Calculated properties

compound & space group & system & method & remark & surface energy σ [J/m^2] \\
\hline
Ca2BiO4 & Pbam & (130) surface & r²SCAN+rVV10 & - & 0.7 \\
tetragonal MgHg₄S₅ & No. 82 & (110) surface plane & r²SCAN+rVV10 & perhaps lowered by a distortion & 0.4 \\
rhombohedral MnFe₃Si₄ & No. 146 & (0001) surface plane & DFT (r2SCAN) & - & 2.1 \\
MoSi2-type Hf₂Cu & No. 139 & (105) surface plane & DFT (r2SCAN) & - & 2.1 \\